DFT results

Rh on Ga's site in β-Ga2O3 (space group C2/m) (charge +1, spin 1/2, on the Ga site with 6 O at a mean 2.00 Å, about Cs symmetry, nucleus: Ga with 4 O at 1.82 to 1.90 Å, 3.34 Å from the atom with the most spin) was studied in HSE06 (remark: the isotropic part lacks core polarization), where its gallium-69 contact hyperfine constant equals 16.1 MHz and its anisotropic part (A∥ − a_iso)/2 of the ⁶⁹Ga hyperfine interaction equals 2.74 MHz.
O-deficient orthorhombic Pca2_1 Hf₀.₅Zr₀.₅O₂ with uncompensated vacancies on 1.56% of the O sites ((001) film, biaxial strain ε = +2%, one Hf₁₆Zr₁₆O₆₃ quasirandom cell, lowest-lying unconstrained +P to −P path found, 32 f.u.) was studied in HSE06 on r2SCAN+rVV10 geometries (remark: not checked against measurements; the path passes a structure below both polar states; the saddle is unconfirmed; a path that begins at a vacancy wasn't tried), where its polarization reversal barrier equals 2.9 meV per formula unit.
Within HSE06 on r2SCAN geometries, a Zn atom (bonded to 4 O; 2.64 Å from the defect) at interstitial H (charge -1; as a hydroxyl; nearest metals Zn at 2.4 Å, Ga at 2.6 Å, Zn at 2.6 Å, Ga at 2.7 Å and Zn at 2.8 Å) in a-In–Ga–Zn–O with cation ratio In:Ga:Zn = 1:1:4 (remark: such values missed their lab check; a learned potential made the glass; the structure isn't a minimum in HSE06; it may ionize in a larger cell; metals trap two of the electrons, and in HSE06 such forms are almost never as stable as charge +1; includes a lasting rearrangement of the glass) is found to have a ⁶⁷Zn quadrupole coupling constant (C_Q) of -17.4 MHz.
An O atom (bonded to 3 In and 1 Zn; 2.85 Å from the defect) at an O vacancy holding one H (charge -1; as H on metal; the missing O was bonded to 4 In; nearest metals In at 1.9 Å, In at 1.9 Å, In at 2.2 Å, In at 2.7 Å and In at 3.9 Å) in amorphous In-Ga-Zn oxide (In:Ga:Zn = 4:1:1) was studied in r2SCAN (remark: not checked against measurements; a learned potential made the glass; it may ionize in a larger cell; metals trap two of the electrons, and in HSE06 such forms are almost never as stable as charge +1; without the cell's charged background, about 0.2 eV higher per unit of positive charge; with the core hole its sign may differ), where its O 1s BE shift (initial state only) vs. mean O BE of the defect-free film equals -0.12 eV and its O 1s BE shift (initial state only, same atom, defective minus pristine) equals 0.09 eV.
Si₃H₈(ads) → SiH₃SiHSiH₃(ads) + H(ads) on Si-terminated CoSi₂(111) at an EtCp precoverage of 3.4 nm⁻² (cell cross-section 1.49 nm^2) was studied in RPBE//rev-vdW-DF2 (remark: the layer has a lower arrangement that the search missed; the reactant is unbound in this method, so this means little), where its transition-state energy relative to the adsorbed reactant equals 3.12 eV.
Within r2SCAN with HSE06 band edges, Li on In's site in InAl3As4 (space group P-43m) (an ordered alloy, in the growth that favours it most, with chemical potentials relative to the elements of -1.14 eV for Li and -0.76 eV for In) (remark: not converged with the cell's size; not checked against measurements) is found to have a formation energy E_f of the defect with charge -1 for a Fermi level at the top of the valence band of 2.61 eV.
WS₂ (tungsten(IV) sulfide) (space group P6₃/mmc) (2H phase, sheared along [11̄00] on (0001), remaining stresses zero) was studied in r2SCAN+rVV10, where its shear stress (true) at 1.4% applied shear strain equals 0.22 GPa, its shear stress (true) at 2.4% applied shear strain equals 0.38 GPa, its shear stress (true) at 3% applied shear strain equals 0.44 GPa, its shear stress (true) at 3.5% applied shear strain equals 0.51 GPa, its shear stress (true) at 4.4% applied shear strain equals 0.56 GPa and its shear stress (true) at 5.2% applied shear strain equals 0.60 GPa.
the elementary step CF₄* + * → CF₃* + F* on Ir(100) was studied in rev-vdW-DF2 (remark: not checked against measurements), where its ΔE of reaction with adsorbates at infinite separation equals -0.42 eV.
H₂O on MeCp-covered Ru(0001) (MeCp coverage 1.9 nm⁻²) (cell cross-section 1.59 nm^2) was studied in rev-vdW-DF2 (remark: this method missed its lab check on clean surfaces), where its adsorption energy, with more negative values meaning stronger binding equals -0.53 eV.
interstitial F at the Σ11 (113)[1-10] symmetric tilt grain boundary in fluorite NiSi2 (most stable interstitial site, one solute atom per 0.72 nm²) was studied in r2SCAN (remark: not checked against measurements), where its energy of the segregated solute minus that of the solute at an interstitial site in bulk NiSi₂ equals -2.48 eV.
Within r2SCAN, a Ga vacancy with added 2 H near the interface of amorphous Al2O3 on amorphous InGaZnO4 (2.2 Å into the amorphous InGaZnO4 from interface 1) (remark: one site in one model; the glass itself may hold the carrier; the passivant doesn't stay bonded at the defect; includes a wider rearrangement of the stack; an unsure charge correction; the same calculation in HSE06 missed its lab check) is found to have a (+5/+1) charge transition level above the VBM of amorphous InGaZnO₄ of 0.16 eV and a (+1/-1) charge transition level above the VBM of amorphous InGaZnO₄ of 0.59 eV.
the Σ97 (5 5 12)[1-10] symmetric tilt grain boundary in bcc Ta was studied in LAK + Landauer transport (remark: the same calculation in r2SCAN missed its lab check; may depend on the cell's size), where its areal resistance equals 0.698 fΩ m², its average reflection probability R equals 53.5 % and its Landauer conductance per unit area equals 0.7675 ×10¹⁵ S/m².
Within DD-PBE0 on HSE06 geometries, germanium replacing zirconium next to nitrogen replacing oxygen in monoclinic zirconium oxide (0 charge state, spin-1/2, at the O site with 3 Zr neighbors at an average distance of 2.09 Å, near-C1 symmetry) (remark: this charge is never the stable one) is found to have a total net spin on germanium atoms of -0.01 electrons, a total net spin on nitrogen atoms of 0.89 electrons, a total net spin on oxygen atoms of 0.13 electrons and a total net spin on zirconium atoms of -0.01 electrons.
Within r2SCAN, Y solute in HfC (hafnium(IV) carbide) (space group Fm3̄m) (rich limits from the elemental reference phases or the onset of spontaneous vacancy formation, neglecting secondary compound phases) (remark: this method missed its lab check; this route is in doubt) is found to have an activation energy for Hf-vacancy-mediated diffusion at equilibrium under Hf-rich conditions, referenced to the most stable site of 12.74 eV and an equilibrium activation energy for diffusion by the Hf vacancy mechanism, relative to its most stable site (C-rich limit) of 11.30 eV.
Within HSE06, Zr on Si's site next to a vacancy of Si in alpha-quartz SiO2 (space group P3221) (net spin 0 μB at charge 0 and 1 μB at charge -1) is found to have a trap level E_t − E_v (0/-1) of 2.56 eV and a trap depth E_c − E_t (0/-1) of 5.26 eV.
CH3O adsorbed on Al-terminated Ni2Al3(10-11) was studied in rev-vdW-DF2, where its net Bader charge of the adsorbate equals -0.94 e, its work function change upon adsorption at one adsorbate per 1.21 nm² equals -0.28 eV and its highest harmonic vibrational frequency of the adsorbate equals 3008 cm⁻¹.
The reaction AlMe2(OiPr) → AlMe(OiPr)* + Me* (dissociative adsorption) on adsorbate-free W(110) (periodic surface cell, 1.13 nm²) was studied in RPBE//r2SCAN+rVV10 (remark: not checked against measurements), where its ΔE_ads before reaction (negative if bound) equals -1.04 eV, its energy of reaction, from isolated reactants to product equals -1.24 eV and its energy of reaction from isolated reactants to product, at the best site identified equals -1.46 eV.
Within HISS, an O vacancy with 2 N in place of 2 O beside it near the interface of amorphous SiO₂ on amorphous InGaZnO₄ (d_int = 1.6 Å (in a-SiO₂, from interface #1)) (remark: one site in one model; a metastable level in HSE06; includes a wider rearrangement of the stack; an unsure charge correction; the same calculation in HSE06 missed its lab check) is found to have a (+6/+5) charge transition level above the VBM of amorphous InGaZnO₄ of 1.29 eV and a (+5/+4) charge transition level above the VBM of amorphous InGaZnO₄ of 0.63 eV.
Within r2SCAN with half a core hole, a hydroxyl's O at interstitial H (charge +1) in InGaZnO₄ in a low-density amorphous state at 5.53 g/cm³ (remark: such values missed their lab check; a learned potential made the glass; some sites aren't minima in HSE06; some sites include a lasting rearrangement of the glass) is found to have a mean O K-edge leading-edge position at 0.25 Mb for the 5 sites with 2 In and 1 Zn in the first coordination shell (1 eV broadening, calibrated to the experimental ZnO peak position) of 533.38 eV, a site-averaged O K-edge XANES onset energy (3 sites with 3 In nearest neighbors, 0.25 Mb cross-section criterion, 1 eV broadening, energy scale aligned with the measured ZnO peak) of 533.09 eV, a mean O K-edge leading-edge position at 0.25 Mb for the 4 sites with 1 In and 1 Ga in the first coordination shell (1 eV broadening, calibrated to the experimental ZnO peak position) of 533.34 eV, a 3-site average of the K-shell photoabsorption threshold E_th of O in a coordination environment of 1 In, 1 Ga and 1 Zn (0.25 Mb crossing, 1 eV smearing, calibrated to the experimental ZnO peak position) of 533.76 eV, a mean O K-edge centroid energy for 37 sites (528–548 eV window, 1 eV broadening, calibrated against the experimental ZnO peak) of 540.10 eV and a spectral centre of mass of the O K-edge absorption (528 to 548 eV, 1 eV smearing, calibrated using the measured peak of ZnO, minimum among 37 sites) of 539.67 eV.
Within rev-vdW-DF2, the band of the bend of OH bonded to two Al (the 3rd highest in wavenumber of 3 such; one mode per cell) at the reacting site before the step O-H* + HfCl4 → O-HfCl3* + HCl on amorphous Al₂O₃ surface carrying 7.2 × 10¹⁴ OH/cm² (supercell cross-section 1.1 nm²) (remark: not checked against measurements; one small patch, and a learned potential made the glass; other bonds also changed, which the equation doesn't show; less sure, as it couples to atoms that were held) is found to have an IR band intensity per simulation cell (electric field along the surface normal) of 2.7 km/mol.
Within LAK on r2SCAN geometries, an In atom (with a share of the trapped electrons; neighbours O at 2.06, 2.20, 2.27 and 2.40 Å; nearest metal Zn at 2.57 Å; 1.93 Å from the defect) at an O vacancy (charge 0; the missing O was bonded to 2 In and 2 Zn; nearest metals Zn at 1.5 Å, In at 1.9 Å, In at 2.3 Å, Zn at 2.3 Å and Zn at 3.5 Å) in amorphous In-Ga-Zn oxide (In:Ga:Zn = 3:1:1) (remark: such values missed their lab check, which had only other elements; a learned potential made the glass; it may ionize in a larger cell) is found to have a ¹¹⁵In C_Q of -390 MHz and an electric field gradient asymmetry parameter of 0.66.
Within r2SCAN with HSE06 band edges, interstitial Ti in cubic Sc2O3 (space group Ia-3) (remark: a lower state may be missing; less sure for a partly filled d or f shell; an unsure finite-size correction; the host's gap may be too narrow) is found to have a trap level E_t − E_v (+4/+3) of 2.54 eV, a trap depth E_c − E_t (+4/+3) of 3.15 eV, a trap level E_t − E_v (+3/+2) of 3.09 eV and a trap depth E_c − E_t (+3/+2) of 2.61 eV.
vacancy-compensated Sc-doped Pca2₁ HfO₂, Sc on 12.5% of cation sites and vacancies on 3.12% of O sites ((001) film, biaxial strain ε = -2%, one Hf₂₈Sc₄O₆₂ quasirandom cell, lowest-lying unconstrained +P to −P path found, 32 f.u.) was studied in PBEsol (remark: not checked against measurements; the path passes a structure below both polar states), where its polarization reversal barrier equals 23.5 meV per formula unit.
tetragonal (P42/nmc) Hf0.5Zr0.5O2 with Ga on 6.25% of the cation sites and P on 6.25% of the cation sites (stress-free, one quasi-random Hf14Zr14Ga2P2O64 cell) was studied in r2SCAN+rVV10 (remark: the tetragonal cell is distorted, and is tetragonal only on average), where its mean BEC of Ga equals 3.34 e, its mean BEC of Hf equals 5.23 e, its mean BEC of Zr equals 5.33 e, its mean BEC of P equals 4.10 e and its mean BEC of O equals -2.54 e.